Computed values

When the initial uptake of bis(diethylamino)silane after the inhibitor (dimethylamino)trimethylsilane (100 Pa; a full layer wherever it stays) on bare W(110) vs. amorphous Si3N4 (4.3 nm⁻² NH2, 4.3 nm⁻² NH) (precursor at 10 Pa) is calculated with transition-state theory on rev-vdW-DF2//r2SCAN+rVV10 (no better than guessing on published processes) (remark: this method missed its lab check on sticking probabilities; first steps on ideal surfaces, not a film's selectivity; one patch of a glass that a learned potential made; the slab has a lower form; this approach missed its lab check on selectivity; uptake on W(110) is rough), the log10 of the uptake rate on W(110) over that on Si3N4 (150 °C) is 4.1, the log10 of the uptake rate on W(110) over that on Si3N4 (250 °C) is 3.3 and the log10 of the uptake rate on W(110) over that on Si3N4 (350 °C) is 2.9.